| Compound | Case | Functional | Remark | Nearest Si neighbour distance from the As solute [angstrom] | Voronoi cell volume of the As solute [Å³] |
|---|---|---|---|---|---|
| As substituting for Si at the Σ19 (331)[1-10] symmetric tilt grain boundary in diamond-cubic Si | most stable site, charge +1, one solute atom per 0.97 nm² | r2SCAN | no finite-size charge correction | 2.35 | 20.2 |